DFT results

crystal & symmetry & case & theory & remark & result & experiment \\
\hline
gaseous CaF2 & - & name: calcium difluoride & ωB97X-D3(BJ) & - & Hirshfeld charge on the Ca atom 0.99 e; Hirshfeld charge on each F atom -0.49 e & - \\
ScRh3B & Pm-3m & - & r2SCAN meta-GGA & - & lattice constant a 4.092 Å & a = 4.078 Å (antiperovskite) \\
Al(C$_{2}$H$_{5}$)$_{2}$Br(ads) → Al(C$_{2}$H$_{5}$)$_{2}$(ads) + Br(ads) on Al-terminated Al$_{3}$Ti(110) & - & - & r²SCAN+rVV10//rev-vdW-DF2 & the same calculation in rev-vdW-DF2 missed its lab check; only an estimate, as no saddle converged; a reactant or product has no intact minimum & energy of the transition state relative to the gas-phase reactant -1.51 eV & - \\
amorphous indium-gallium oxide (1:5 In:Ga) & - & O atom (bonded to 1 In and 2 Ga at 1.81 to 2.07 Å), defect-free quenched configuration #2 & r2SCAN meta-GGA & such values missed their lab check; a learned potential made the glass & quadrupole coupling C_Q of ¹⁷O 5.29 MHz; field-gradient asymmetry η 0.71 & - \\
C & Fd-3m & shear displacement of 1/2[1-10] across the (111) slip plane, shuffle set, ε$_{xx}$ = ε$_{yy}$ = +2% with x and y in the slip plane & LDA on r²SCAN geometries & not checked against measurements & unstable stacking fault energy (relaxed only along the normal) 9931 mJ/m² & - \\
P in the symmetric tilt Σ3(111)/[1-10] GB of fcc Cu & - & one segregated atom for every 0.66 nm² of boundary & r2SCAN meta-GGA & this method missed its lab check & segregation energy from a substitutional site in bulk Cu (negative if bound) (most stable site) -0.03 eV & - \\
zinc-blende GaP & F-43m & interstitial Ni, in the growth that favours it most, with chemical potentials relative to the elements of -0.46 eV for Ni & r²SCAN with HSE06 band edges & a lower state may be missing; the defect may not keep this charge in a larger cell; not checked against measurements & formation energy with Fermi level at valence band top (charge -1) 4.49 eV & - \\
anatase TiO2 with 4 Ga for Ti and 4 Sb for Ti in 8 formula units & - & lowest arrangement found, stress-free, space group P2/c, the ideal anatase cell's axes a ≤ b, single domain at 0 K and fixed strain & DFT-LDA & the same calculation in r2SCAN+rVV10 missed its lab check & permittivity between fields of ±1 MV/cm (along b) 11.3; polarization induced by 1 MV/cm (along b) 0.92 μC/cm²; energy density stored at 1 MV/cm (along b) 0.46 J/cm³ & - \\